Simulation summary

Q: What does DFT (r2SCAN) give for TcSc₂PtO₆ in #65?
A: The largest local moment is 0.65 μ_B, the saturation magnetization is 0.00 T and the E(lowest non-FM order) − E(FM) is -3 meV per magnetic atom.

Q: What does DFT-PBE give for SnAgF₆ in #2?
A: The largest local moment is 0.56 μ_B, the saturation magnetization is 0.00 T and the E(lowest non-FM order) − E(FM) is -4 meV per magnetic atom.

Q: What does DFT (r2SCAN) give for NaCrN2 in R-3m?
A: The largest local moment is 1.37 μ_B, the saturation magnetization is 0.30 T and the E(lowest non-FM order) − E(FM) is 5 meV per magnetic atom.

Task: estimate the r²SCAN+U result for FeGe₃O₈ in #65.
Answer: largest local moment 3.57 μ_B and saturation magnetization 0.41 T

Q: What does DFT (r2SCAN) give for IrAgKF₇ in #15?
A: The largest local moment is 0.60 μ_B, the saturation magnetization is 0.00 T and the E(lowest non-FM order) − E(FM) is -19 meV per magnetic atom.

Task: estimate the r²SCAN+rVV10 result for CrBa₂CsTe₅ in #38 (remark: the magnetic order is undecided).
Answer: largest local moment 3.22 μ_B, saturation magnetization 0.10 T, abs((N_↑ − N_↓)/(N_↑ + N_↓)) at E_F 19 % and E(lowest non-FM order) − E(FM) 2.4 meV per magnetic atom

Q: What does r²SCAN+rVV10 give for Mn3Se2S in P-62m?
A: The largest local moment is 4.25 μ_B, the saturation magnetization is 0.00 T and the E(lowest non-FM order) − E(FM) is -205 meV per magnetic atom.

Task: estimate the DFT (r2SCAN) result for Pd₂Fe₅LiN₂ in #139.
Answer: largest local moment 2.75 μ_B, saturation magnetization 1.52 T, abs((N_↑ − N_↓)/(N_↑ + N_↓)) at E_F 74 % and E(lowest non-FM order) − E(FM) 87 meV per magnetic atom

Task: estimate the DFT-PBE result for MnP₂ in #58.
Answer: largest local moment 0.98 μ_B, saturation magnetization 0.29 T, abs((N_↑ − N_↓)/(N_↑ + N_↓)) at E_F 100 % and E(lowest non-FM order) − E(FM) 19 meV per magnetic atom

Q: What does DFT (r2SCAN) give for delafossite AgFeO2 in R-3m?
A: The largest local moment is 3.88 μ_B, the saturation magnetization is 0.00 T and the E(lowest non-FM order) − E(FM) is -40 meV per magnetic atom.

Task: estimate the DFT (r2SCAN) result for Mn2PdBi2 in P63mc.
Answer: largest local moment 4.28 μ_B, saturation magnetization 0.85 T, abs((N_↑ − N_↓)/(N_↑ + N_↓)) at E_F 30 % and E(lowest non-FM order) − E(FM) 67 meV per magnetic atom

Task: estimate the DFT (r2SCAN) result for orthorhombic NiYO₃.
Answer: largest local moment 1.32 μ_B, saturation magnetization 0.22 T and E(lowest non-FM order) − E(FM) 10 meV per magnetic atom
Experiment gives NiYO3 (monoclinic perovskite, P21/c) an ordered moment of 0.7 μB (for Ni, Ni4+ site of charge-disproportionated structure).